Calculated properties

tetragonal PbTiO3 (P4mm, no. 99), ε_[110] = +0.75%, uniaxial | PET-OMat-S+D3(BJ) (machine-learned potential) (remark: doubtful: it relaxed to a cell whose proportions differ from the given one's by over 8%) | E(ε) − E(0) 0.211 meV/atom | uniaxial stress (+ tensile, − compressive) 0.901 GPa
HfZrS2Se2 (P-3m1), -2% biaxial strain in the (0001) plane | PBE+D3(BJ) | cell volume per atom 22.2 Å³ per atom